AlSi<sub>2</sub> (R-3m, #166) by DFT-PBEsol (remark: doubtful) → density of states within about 0.4 eV of the Fermi energy 0.329 states/eV per atom
Ti<sub>2</sub>TaRu<sub>3</sub> (P4/mmm, #123), neutral Ru on the Ti site (Ru<sub>Ti</sub>), 24-atom supercell by DFT (LDA) → density of states within about 0.4 eV of the Fermi energy 0.698 states/eV per atom